compound; space group; case; functional; remark; result
one palladium atom on free-standing monolayer 1H-TaS2 with one tantalum vacancy; -; transition-state structure for through-plane migration across the sheet; rev-vdW-DF2; -; "distance from the sheet's mid-plane 1.34 Å; Bader charge of Pd 0.15 e; Hirshfeld moment of Pd 0.00 μB; net spin moment 0 μB; shortest Pd-S distance 2.27 Å; shortest Pd-Ta distance 3.08 Å"
two-atom system of uncharged F and Tl in free space; -; lowest-energy electronic solution found, vs. two non-interacting atoms; scalar-relativistic ωB97M-V; "not checked against measurements; lacks spin-orbit coupling, which matters here"; "interaction energy (1.5 Å apart) 2.737 eV; interaction energy (1.6 Å apart) -0.777 eV; interaction energy (1.8 Å apart) -4.136 eV"
Si-Ge bond oxidation in SiGe (modeled as a SiH(GeH3)(OH)-GeH3 cluster) by peracetic acid (PAA) in aqueous solution; -; 3 extra explicit H2O, [etchant] = 1 M, multistep oxidation pathway; r²SCAN-D4/SMD//B3LYP-D4; this method missed its lab check; "Gibbs energy of the reactant complex relative to the separated reactants (25 °C) 14.5 kJ/mol; Gibbs energy of the first intermediate relative to the separated reactants (adduct, 25 °C) 55.2 kJ/mol; Gibbs energy of the second intermediate relative to the separated reactants (adduct, 25 °C) 34.9 kJ/mol; Gibbs energy of the third transition state relative to the separated reactants (Si-O forms, Ge-O forms, Si-Ge breaks and O-O breaks, 25 °C) 38.7 kJ/mol; Gibbs energy of the product complex relative to the separated reactants (25 °C) -427.8 kJ/mol"
interstitial N at the coincidence interface of B20 CoSi(001) with Ru(0001); -; areal solute density 1/0.96 nm⁻², commensurate 5:15 surface cells, θ = 11.6°, ε(Ru) = 2.5%, -1.4%; RPBE; "the same calculation in r2SCAN missed its lab check; an idealized interface, with no sites tried inside the Ru; the interface was relaxed in a higher electronic state; the host has moments that may be an artifact; the conductor would break within itself first"; Rice-Wang change in the work of separation per solute atom (negative if embrittling) (solute on the CoSi fracture surface) -0.80 eV
lone Hf atom on a substrate-free pristine 1T-HfS2 single layer; -; at the site where it adsorbs; r²SCAN+rVV10; -; "Bader charge of Hf 1.54 e; Hirshfeld moment of Hf 0.72 μB; net spin moment 2 μB; shortest Hf-S distance 2.38 Å; shortest Hf-Hf distance 3.14 Å"
amorphous multicomponent oxide with In, Ga and Zn cations in a mole ratio of 2:2:1; -; Zn atom (bonded to 4 O at 1.94 to 2.07 Å), undefected host, quenched structure no. 4; LAK on r²SCAN geometries; "such values missed their lab check; a learned potential made the glass"; quadrupole coupling C_Q of ⁶⁷Zn 15.1 MHz
bixbyite indium sesquioxide; -; F_{i}, charge 0, spin 1/2, about C1 symmetry, nucleus: In with 6 O at 2.11 to 2.24 Å, 4.64 Å from the atom with the most spin; PBEsol on HSE06 geometries; the isotropic part lacks core polarization; "isotropic ¹¹⁵In hyperfine coupling a -35.4 MHz; axial ¹¹⁵In hyperfine coupling b (A∥ = a + 2b) 2.32 MHz"
gas-phase reaction Sn(OtBu)4 + NH3 → Sn(NH2)(OtBu)3 + tBuOH; -; -; transition-state theory on r²SCAN-D4//PBE0-D3(BJ); "not checked against measurements; the saddle lies below the separated products; the barrier from the reactants' complex may be much higher"; "log10 of the rate per molecule in s⁻¹ under 100 Pa of the co-reactant (200 °C) -0.6; log10 of the rate per molecule in s⁻¹ under 100 Pa of the co-reactant (300 °C) -0.1; log10 of the rate per molecule in s⁻¹ under 100 Pa of the co-reactant (400 °C) 0.3"
the gas-phase dissociative ionization e⁻ + AlMe2(vinyl) → AlMe2⁺ + C2H3 + 2 e⁻; -; -; PBE0-D3(BJ)//ωB97X-D3(BJ); not checked against measurements; thermochemical threshold energy at 0 K 9.94 eV
regular B-N bond near the interface of h-BN on monolayer MoS2; -; 1.8 Å into the h-BN from interface 1, total charge 0, reaction: among the atoms of B-N + H2, a step that breaks H-H and forms B-H and N-H; HSE06+D3(BJ); "one path at one site in one model; an end point may not be fully relaxed; may include a change elsewhere in the stack; not checked against measurements"; reaction energy (final less initial state) 1.18 eV
substitutional Si atom in the top layer of Ta(110); -; -; RPBE on rescaled rev-vdW-DF2 geometries; the same calculation in rev-vdW-DF2 missed its lab check on pure metals; "substitution energy (Si taken from solid Si, Ta returned to solid Ta) -1.11 eV; segregation energy (from the like site 4.6 Å deep, negative if this site is favored) -0.63 eV"
CF3 adsorbed on Co(0001); -; -; rev-vdW-DF2; -; "net Bader charge on the adsorbate -0.48 e; work function change on adsorption (one adsorbate per 0.85 nm²) 0.49 eV; highest harmonic wavenumber of the adsorbate 962 cm-1"
gaseous Ru(C2H4)(CO)4; -; name: tetracarbonyl(ethylene)ruthenium; ωB97M-V//ωB97X-D3(BJ); not checked against measurements; "vertical ionization energy 8.26 eV; adiabatic ionization energy 7.37 eV; adiabatic electron affinity 0.44 eV; anion vertical detachment energy 1.58 eV"
monoclinic HfO2, space group P21/c, doped with europium (6.25% of cation sites) and containing 1.56% compensating oxygen vacancies; -; no applied stress, one SQS realization with cell contents Hf30Eu2O63; HSE06 hybrid DFT; -; "mean static permittivity (at fixed strain) 17.0; lowest principal static permittivity (at fixed strain) 14.6; middle principal static permittivity (at fixed strain) 17.4; highest principal static permittivity (at fixed strain) 18.9"
gas-phase dissociative ionization e⁻ + SnMe2I2 → SnMeI2 + CH3⁺ + 2 e⁻; -; -; B2GP-PLYP-D3(BJ)//ωB97X-D3(BJ); not checked against measurements; thermochemical threshold energy at 0 K 12.49 eV
platinum dialuminide (PtAl2); #225; fluorite structure, (001)[100] shear, other stress components relaxed; r2SCAN meta-GGA; -; "strain energy (at 1.4% shear strain) 0.5 meV/atom; strain energy (at 3.5% shear strain) 3.3 meV/atom; strain energy (at 7% shear strain) 12.2 meV/atom; strain energy (at 8.8% shear strain) 18.1 meV/atom"
single Mo adatom on monolayer MoS2 under 3% of biaxial tension; -; -; HSE06//r²SCAN+rVV10; "the same calculation in r2SCAN+rVV10 missed its lab check on barriers; assumes that the spin changes freely along the path"; hopping diffusion barrier in the easiest direction 1.436 eV
nitrided SiO2 film on the polar 4H-SiC surfaces; -; "interstitial O (charge 0; 0.5 Å into the 4H-SiC from the interface at the C face (000-1) of 4H-SiC; nearest its centre are O at 0.0 Å, C at 1.4 Å and Si at 1.6 Å) in a stack"; PBEsol on HSE06 geometries; "atoms' shifts narrowly missed their lab check; one small model of the interface; a lower structure may be missing"; "initial-state O 1s binding-energy shift caused by the defect (one atom 3.3 Å from the defect's centre) 0.08 eV; initial-state N 1s binding-energy shift caused by the defect (one atom 3.4 Å from the defect's centre) 0.08 eV; initial-state C 1s binding-energy shift caused by the defect (one atom 3.4 Å from the defect's centre) 0.03 eV; initial-state Si 2p binding-energy shift caused by the defect (one atom 3.5 Å from the defect's centre) 0.14 eV"
bare copper(111); -; "reaction BuCCH → C6H9* + H* (by C-H scission; BuCCH = 1-hexyne), lateral cell area 0.88 nm², under 10 Pa of gas"; transition-state theory on r²SCAN+rVV10; "this method missed its lab check on sticking probabilities; assumes that the H is carried off"; "log10 of the net rate per site in s⁻¹, ignoring competing reactions (150 °C) -3.4; log10 of the net rate per site in s⁻¹, ignoring competing reactions (250 °C) 0.0; log10 of the net rate per site in s⁻¹, ignoring competing reactions (350 °C) 2.3; log10 of the net rate per site in s⁻¹, ignoring competing reactions (450 °C) 3.2"
borophosphosilicate glass with three B and two P to 14 Si (modelled as Si28B6P4O75); -; reaction P=O + NH3 → P(NH2)-OH of one molecule with one P=O bond, at one 1.45 Å bond picked for a low transition state, with the attacked P bonded to O at 1.45, O at 1.56, O at 1.57 and O at 1.58 Å, and the double bond's O to P at 1.45 Å, the 1st of 2 such, before the molecule comes; r²SCAN+rVV10; the glass is a bond-switching model; "Bader charge of the attacked P 3.77 e; Bader charge of the double bond's O -1.46 e"
bare tungsten(110); -; "reaction Hf(OtBu)4 → C16H35HfO4* + H* (by C-H scission; Hf(OtBu)4 = tetrakis(tert-butoxo)hafnium) at a full inhibitor layer of ethanol (bound by EtOH → C2H5O* + ½ H2; 6.7 per nm²), less one molecule per cell,, lateral cell area 1.48 nm², under 10 Pa of gas"; transition-state theory on optB88-vdW//r²SCAN+rVV10; "not checked against measurements; an unconfirmed saddle; assumes that the H is carried off; the inhibitors move aside, over an unknown barrier; the reference layer relaxed to a lower form; with estimated vibrations"; "log10 of the net rate per site in s⁻¹, ignoring competing reactions (150 °C) -18.5; log10 of the net rate per site in s⁻¹, ignoring competing reactions (250 °C) -16.4; log10 of the net rate per site in s⁻¹, ignoring competing reactions (350 °C) -14.9"
rhodium silicide (RhSi); #62; (101) face, outer planes as cut: Si/Si/Si/Si at depths of 0.0/0.5/1.6/2.0 Å, axes: 5.6 × 3.1 × 6.4 Å; optB88-vdW//rev-vdW-DF2; "not checked against measurements; the surface reconstructs far from this termination"; work function 4.93 eV
Sc-site Cu at the Σ11 (113) symmetric grain boundary ([1-10] tilt axis) of L12-type Al3Sc; -; substitutional at a Sc site 2.1 Å from the GB plane, one solute per 1.11 nm²; r2SCAN meta-GGA; not checked against measurements; segregation energy from a substitutional site in bulk Al3Sc (negative if bound) -0.05 eV
two-atom system of uncharged Sn and Hg in free space; -; lowest-energy electronic solution found, vs. two non-interacting atoms; scalar-relativistic CCSD(T); not checked against measurements; interaction energy (2.6 Å apart) -0.268 eV
amorphous multicomponent oxide with In, Ga and Zn cations in a mole ratio of 5:1:6; -; "O atom (bonded to 1 In and 3 Zn; to 1 In and 2 Zn without the defect; 3.29 Å from the defect) at interstitial H (charge -1; as H on metal; nearest metals In at 1.9 Å, In at 1.9 Å, In at 2.8 Å, Zn at 3.0 Å and Zn at 3.2 Å)"; LAK on r²SCAN geometries; "such values missed their lab check; a learned potential made the glass; usually not the lowest form at this charge"; quadrupole coupling C_Q of ¹⁷O 4.11 MHz
alpha-quartz silicon dioxide; #154; (C_{O}–F_{i}) defect complex, charge +1, C1 symmetry, local vibrational mode: the highest of 2, mainly a stretch of F-C; r2SCAN meta-GGA; -; "share of the mode's kinetic energy (on the defect's C) 0.61; share of the mode's kinetic energy (on the defect's F) 0.37; angle of the motion from the c axis (for the defect's C) 78 degrees"
Sc5Pd4Si6; #71; r2SCAN-relaxed structure, a < b < c; r2SCAN meta-GGA; -; mean Fermi velocity 3.68 ×10⁵ m/s
SiBrCl2(ads) on Mo3Si(110) with Si termination; -; -; rev-vdW-DF2; this method missed its lab check; formation energy (against HCl(g), SiH4(g), HBr(g) and H2(g)) -3.86 eV
clean TiN (100) facet; -; "reaction Mo(cht)(CO)3 → MoC10H8O3* (in which its C bonds to the surface's N; Mo(cht)(CO)3 = tricarbonyl(cycloheptatriene)molybdenum), 1.16 nm² supercell"; r²SCAN+rVV10; not checked against measurements; reaction energy (from the separated reactants to the adsorbed products) -1.68 eV
electron-attachment-induced cleavage of vapor-phase CoH2F into neutral CoHF and the atomic hydrogen anion; -; -; ωB97M-V//ωB97X-D3(BJ); "not checked against measurements; a ground state's spin is unsure; a species has a lower, rearranged form"; thermochemical threshold energy at 0 K -0.07 eV
(Zn, Mo)-codoped w-GaN with Zn on 6.25% and Mo on 2.08% of cation sites; -; unstressed, one Ga44Zn3MoN48 SQS, +P to −P along the lowest unconstrained path located, 48 f.u. switched; r²SCAN+rVV10; -; "volume per cation site (at the transition state) 23.37 Å³; c/a ratio (at the transition state) 1.645; calculated band gap (at the transition state) 1.27 eV"
clean Si0.25Ge0.75(001)-2×1, strained to the lattice of Si (−3.0%); -; reaction GeH4(g) → GeH3* + H* (dissociative adsorption) at the two atoms of one dimer (bare Si and bare Si), 2.36 nm² cell; r²SCAN+rVV10; "not checked against measurements; one random arrangement of the alloy"; "adsorption energy before reaction (negative if bound) -0.42 eV; reaction energy (from the separated reactants to the product, at the best site found) -2.32 eV"